DFT results

formula	case	theory	remark	polarization estimated from nominal ionic charges [μC/cm2]
rutile-type TiO$_2$ with 1 La and 1 Sb substituted on the Ti sublattice per 16-formula-unit cell	minimum-energy configuration among those examined, no residual stress, sp. gr. P1, rutile parent-cell axes (a ≤ b)	r²SCAN+rVV10	not checked against measurements; the rutile cell is partly reconstructed; the rutile cell can't hold a distortion that may lower it; the cell is polar, so this may be a frozen ferroelectric's response; undoped rutile TiO2 comes out much too soft; includes local shifts around the defects	13.8